DFT results

| crystal | system | theory | zero phonon line (electron capture at charge -1) [eV] | relaxation energy (electron capture at charge -1) [eV] | mean phonon energy (electron capture at charge -1) [meV] | lower bound on the Huang Rhys factor (electron capture at charge -1) | classical barrier to nonradiative capture (electron capture at charge -1) [eV] | emission width at 300 K (electron capture at charge -1) [eV] |
|---|---|---|---|---|---|---|---|---|
| zircon-type ZrSiO4 | Pd-for-Zr substitution | r²SCAN with HSE06 band edges | 3.31 | 1.08 | 83 | 13.1 | 1.15 | 0.73 |